Calculated properties

Compound & Symmetry & System & Method & Remark & Minimum first-shell distance around F [angstrom] & Maximum first-shell bond length around fluorine [angstrom] \\
\hline
rhombohedral NaIrF6 & R-3 & [1-100] axis strained uniaxially by +3% & r2SCAN meta-GGA & doubtful: the cells may be in different spin or electronic states, so their differences needn't come from the stated change & 1.879 & 1.905 \\